Simulation summary

At the r2SCAN ΔSCF level, an In atom (neighbours O at 2.08, 2.12, 2.14, 2.17 and 2.26 Å; nearest metal Zn at 2.92 Å; 2.4 Å from the defect) at an O vacancy (charge +2; the missing O was bonded to 4 In; nearest metals In at 2.1 Å, In at 2.4 Å, In at 2.4 Å, In at 2.7 Å and In at 3.6 Å) in amorphous In-Ga-Zn oxide (In:Ga:Zn = 10:1:1) (remark: not checked against measurements; a learned potential made the glass; without the cell's charged background, about 0.2 eV higher per unit of positive charge) shows an In 3d XPS binding energy shift vs. the mean over In atoms in the defect-free film of 0.20 eV.
At the r2SCAN-D4/SMD//B3LYP-D4 level, the aqueous cleavage of the Si-As bond of SiF3-AsH2 (a cluster model of arsenic-doped silicon) by HF (3 further explicit waters, etchant at 1 mol/L, associative path) (remark: this method missed its lab check; the change with temperature is unreliable) shows a log10 of the pseudo-first-order Eyring rate constant per bond in s⁻¹ at 80 °C and 1 mol/L etchant of 5.4.
According to hybrid DFT (HSE06), the oxygen–oxygen complex (OC–OC) in cubic diamond (carbon) (charge +1, spin 1/2, about Cs symmetry, nucleus: C with 4 C at 1.54 to 1.55 Å, 2.51 Å from the atom with the most spin, mean of 2 alike) has a ¹³C hyperfine A-tensor eigenvalue closest to zero of 12.0 MHz, a principal ¹³C hyperfine coupling constant of intermediate magnitude of 12.6 MHz, a principal ¹³C hyperfine coupling constant of largest magnitude of 16.5 MHz and a core contribution to A_iso(¹³C) of -0.90 MHz.
According to r2SCAN+rVV10, an adatom of vanadium on free-standing monolayer 2H-MoS2 (remark: such values missed their lab check) has a (+2/+1) thermodynamic transition level above the valence band edge of -0.24 eV, a (+2/+1) thermodynamic transition level below the conduction band edge of 2.00 eV, a position of the +2/+1 defect transition level relative to E_vac of -6.40 eV, a (+1/0) thermodynamic transition level above the valence band edge of 0.90 eV, a (+1/0) thermodynamic transition level below the conduction band edge of 0.87 eV and a position of the +1/0 defect transition level relative to E_vac of -5.26 eV.
According to r2SCAN+rVV10, a lone Pt adatom on 1.5% biaxially compressed Rh(111) (remark: this method missed its lab check on metal adatoms; the slab's magnetism may be an artefact) has an adatom binding energy relative to the free atom (negative = bound) of -4.955 eV.
At the r2SCAN-D4//ωB97X-D3(BJ) level, the reactant complex of the gas-phase abstraction Ru(cod)(CO)3 + OH → Ru(cyclo[CH2CH2CHCHCH2CHCHCH])(CO)3 + H2O (doublet; cod: 1,5-cyclooctadiene) (remark: not checked against measurements) shows a relative enthalpy ΔH at 298 K (isolated reactants taken as zero) of -131.0 kJ/mol.
According to r2SCAN+rVV10, the reaction Si-H* + SiH3(NiPr2) → Si-NiPr2* + SiH4 (ligand's swap with surface hydrogen) on Si(100)-(2×1):H (one H per dimer atom) (1.18 nm² cell) (remark: not checked against measurements) has an E_ads before reaction (negative = bound) of -0.46 eV, a reaction energy from separated reactants to separated products of 0.40 eV, a ΔE_rxn (separated reactants → separated products, best site found) of -0.29 eV, a reaction energy ΔEr before product desorption, referenced to the separated reactants of 0.19 eV and an energy of desorption of the volatile reaction product of 0.21 eV.
At the HISS level, a copper-for-gallium substitution (CuGa) in zinc blende gallium arsenide in F-43m, #216 (net spin 1 μB at charge -1 and 0 μB at charge -2) (remark: such values missed their lab check) shows an emission FWHM at 0 K for electron capture in charge state -1 of 0.11 eV and an emission linewidth at 0 K for hole capture by the -2 charge state of 0.10 eV.
According to RPBE on rescaled rev-vdW-DF2 geometries, N migration toward the Si-terminated (111) face of NiSi2 from below (the most weakly bound atom of an adsorbed layer of 5.9 N atoms/nm² (3 per cell), with the others left on the surface, from its most stable site up to 2.58 Å deep to that on the surface) (remark: not checked against measurements; the layer reconstructs the surface, and other reconstructions may be lower; a whole plane shifted sideways, so it may depend on the slab's size; the saddle leads to a state with a displaced host atom) has an overall energy barrier without zero-point correction of 1.24 eV.
At the r2SCAN+rVV10 level, the reaction O-H* + O-Sn(tBu)(NMe2)2* → (O)2Sn(tBu)(NMe2)* + HNMe2 (later ligand exchange; following O-H* + Sn(tBu)(NMe2)3 → O-Sn(tBu)(NMe2)2* + HNMe2; the grafted Sn is bonded to one O of the surface) on hydroxylated rutile SnO2 (110) surface with terminal and bridging OH densities of 4.7 and 4.7 nm⁻² respectively (1.29 nm² cell) (remark: sensitive to the slab's thickness) shows a ZPE correction to the reaction energy, with separated products as the final state of -0.02 eV.
According to r2SCAN ΔSCF, a Ga atom (with a share of the trapped electrons; neighbours O at 1.89 and 1.96 Å; H at 1.64 Å; nearest metal Ga at 2.49 Å; 1.23 Å from the defect) at an O vacancy holding one H (charge -1; as H on metal; the missing O was bonded to 2 Ga and 1 Zn; nearest metals Ga at 1.2 Å, Ga at 1.8 Å, Zn at 2.1 Å, Ga at 3.4 Å and Ga at 3.7 Å) in amorphous Ga-Zn oxide (Ga:Zn = 1:1) (remark: not checked against measurements; a learned potential made the glass; metals trap two of the electrons; without the cell's charged background, about 0.2 eV higher per unit of positive charge) has a Ga 2p XPS binding energy shift vs. the mean over Ga atoms in the defect-free film of -0.22 eV.
According to DFT (r2SCAN), C on the Si site near the interface of HfO2 on Si(001) (3.2 Å into the Si from interface 1, the upper (001) face of Si against HfO2) (remark: one site in one model; shallow levels aren't counted) has a thermodynamically stable charge state across the entire band gap of Si of 0.00 e.
At the RPBE//rev-vdW-DF2 level, the reaction Ru(CH2CHCH2)2(cod)* → Ru(CH2CHCH2)2* + cod* on Ru(0001) precovered with 7.5 NH per nm² (1.59 nm² cell, cod: 1,5-cyclooctadiene) (remark: the layer has a lower arrangement that the search missed) shows a transition-state level on the energy profile, with the gas-phase reactant as zero of 2.50 eV.
According to DFT (r2SCAN), an O atom (bonded to 3 In; to 4 In without the defect; 1.54 Å from the defect) at an O vacancy holding two H (charge +2; as one H on metal and a hydroxyl; the missing O was bonded to 2 In and 2 Zn; nearest metals In at 1.9 Å, Zn at 2.1 Å, Zn at 2.2 Å, In at 2.6 Å and Zn at 3.7 Å) in In-Ga-Zn oxide (amorphous, 5:1:3 metal atomic ratio) (remark: not checked against measurements; a learned potential made the glass; without the cell's charged background, about 0.2 eV higher per unit of positive charge; with the core hole its sign may differ) has an initial-state ΔBE(O 1s) vs. the O mean in the defect-free film of 0.04 eV and an initial-state ΔBE(O 1s) vs. the same atom without the defect of 0.19 eV.
At the HSE06 (partly with r2SCAN force constants) + T-matrix and Boltzmann transport level, a zirconium-for-indium substitution (ZrIn) in w-indium nitride (charge +1, no free-carrier scattering, averaged over directions) (remark: the same calculation in r2SCAN missed its lab check on dopants that give free carriers; the defect's scattering is probably a little low) shows a phonon thermal conductivity at 300 K and a defect density of 1 × 10¹⁷ cm⁻³ of 132 W/m·K, a lattice thermal conductivity at 300 K for a defect concentration of 1 × 10¹⁸ cm⁻³ of 131 W/m·K, a lattice thermal conductivity κl (300 K, 1e19 defects/cm³) of 123 W/m·K, a lattice contribution to the thermal conductivity at 300 K with 1 × 10²⁰ defects per cm³ of 91.8 W/m·K and a phononic thermal conductivity at 300 K with 1 × 10²¹ defects per cubic centimetre of 47.1 W/m·K.
At the rev-vdW-DF2 level, the band of the Si-N stretch of NH2 bonded to Si (mixed with the motion of the slab's own bonds; the higher in wavenumber of 2 such; 2 modes per cell) at the reacting site after the step N-H* + SiMe3(NMe2) → N-SiMe3* + HNMe2 on a-Si3N4 with 4.3 NH2 sites/nm² and 4.3 NH sites/nm² (1.2 nm² cell) (remark: one small patch, and a learned potential made the glass; the product may have lower forms) shows a bond length averaged over the stretching bonds of 1.734 angstrom.
According to B2GP-PLYP-D3(BJ)//ωB97X-D3(BJ), the reaction PCl2(NiPr2)(g) + e⁻ → PCl(NiPr2)⁺(g) + Cl⁻(g) + e⁻ (remark: not checked against measurements) has a 0 K thermochemical threshold energy of 6.22 eV.
At the HSE06 on r2SCAN geometries level, an In atom (bonded to 5 O; to 6 O without the defect; 2.67 Å from the defect) at interstitial H (charge -1; as a hydroxyl; nearest metals In at 2.6 Å, In at 2.7 Å, In at 2.7 Å, In at 2.7 Å and In at 2.7 Å) in In-Ga-Zn oxide (amorphous, 4:1:1 metal atomic ratio) (remark: such values missed their lab check, which had only other elements; a learned potential made the glass; the structure isn't a minimum in HSE06; it may ionize in a larger cell; metals trap two of the electrons, and in HSE06 such forms are almost never as stable as charge +1) shows a ¹¹⁵In nuclear quadrupole coupling constant (C_Q) of 149 MHz.
At the r2SCAN on r2SCAN+rVV10 geometries level, the adsorbed product of the step S-H* + TiCl4 → S-TiCl3* + HCl on Ge(100)(2×1) with 0.5 ML SH and 0.5 ML H paired on each dimer, with SH confined to one side of the row (coverage 0.78 per nm²) (remark: the product may have lower forms) shows an adsorbate-induced VL shift vs. the surface before adsorption of 0.16 eV.
At the rev-vdW-DF2 on r2SCAN+rVV10 geometries level, one Ne atom in a-La2Si2O7 (at one cell's bottleneck, in a ring of 4 La and 4 O atoms, centred 1.61 Å from the nearest atom of the undisturbed glass, closest contact Ne to O 2.23 Å) (remark: not checked against measurements; a learned potential made the glass; bonds of the glass change) shows an activation energy for permeation, from the gas phase to the top of the easiest path through the glass of 1.61 eV and a migration energy Em (deepest site to the peak of the lowest-barrier path across the glass) of 1.30 eV.
According to DD-PBE0 on HSE06 geometries, Al on Ga's site next to Mg on Ga's site in beta-Ga2O3 in C2/m (charge +1, spin 1, on the Ga site with 6 O at a mean 2.00 Å and the Ga site with 6 O at a mean 2.00 Å, about C1 symmetry, nucleus: Mg with 6 O at 1.96 to 2.16 Å, part of the defect, 2.14 Å from the atom with the most spin) has a ²⁵Mg NQCC of -10.4 MHz and a net unpaired spin inside the atomic Voronoi polyhedron of -0.007 electrons.
At the LAK on r2SCAN geometries level, an In atom (bonded to 6 O; 3.58 Å from the defect) at an O vacancy with one H 2.3 Å away (charge -1; as H on metal; the missing O was bonded to 1 In, 1 Ga and 1 Zn; the metals nearest to the vacant site are Ga at 1.6 Å, In at 1.8 Å, Zn at 2.6 Å, Zn at 2.9 Å and Ga at 3.4 Å) in In-Ga-Zn oxide (amorphous, 2:1:1 metal atomic ratio) (remark: such values missed their lab check, which had only other elements; a learned potential made the glass; metals trap two of the electrons, and in HSE06 such forms are almost never as stable as charge +1) shows a ¹¹⁵In nuclear quadrupole coupling constant (C_Q) of -132 MHz.
According to HSE06+D3(BJ), an O dangling bond (backed by two Al) with F in place of the O near the interface of amorphous Al2O3 on monolayer MoS2 (2.1 Å into the amorphous Al2O3 from interface 2) (remark: one site in one model; not checked against measurements) has a passivation reaction energy (negative if exothermic) exchanging atoms with F2 molecules and O2 molecules (Fermi level at mid-gap of monolayer MoS2) of -3.05 eV.
According to transition-state theory with Eckart tunneling on r2SCAN-D4//ωB97X-D3(BJ), the gas-phase oxidative addition WCp2 + SiH2Cl2 → W(SiH2Cl)Cp2Cl (remark: the same calculation in ωB97M-V missed its lab check on rates; needs a change of spin, so may be far slower; overstated, as the saddle lies below the reactants; may be far slower at low pressure; strong spin-orbit coupling is left out) has a common logarithm of the limiting high-pressure second-order rate constant in cm³/(molecule·s) at 100 °C via the triplet pathway of -15.2, a common logarithm of the limiting high-pressure second-order rate constant in cm³/(molecule·s) at 200 °C via the triplet pathway of -15.2, a common logarithm of the limiting high-pressure second-order rate constant in cm³/(molecule·s) at 300 °C via the triplet pathway of -15.1 and a common logarithm of the limiting high-pressure second-order rate constant in cm³/(molecule·s) at 400 °C via the triplet pathway of -15.0.